Calculated properties

monoclinic NiP2 / r2SCAN + SOC / valence spin splitting: 0.00 meV / valence spin splitting coefficient α: 0.00 eV Å / conduction spin splitting: 0.00 meV / conduction spin splitting coefficient α: 0.00 eV Å